Compound & Symmetry & Theory & Remark & Formation energy referenced to the P$\bar{3}$m1 phases of Sn$_{2}$Sb$_{2}$STe$_{4}$ and Sn$_{2}$As$_{2}$STe$_{4}$ [meV per atom] \\
\hline
As$_{3}$S$_{2}$SbSn$_{4}$Te$_{8}$ & #8 & HSE06 & doubtful: it includes the strain energy of another functional's geometry & 1.235 \\
AsSSbSn$_{2}$Te$_{4}$ & #12 & r²SCAN+rVV10 & doubtful: it includes the strain energy of another functional's geometry & 4.226 \\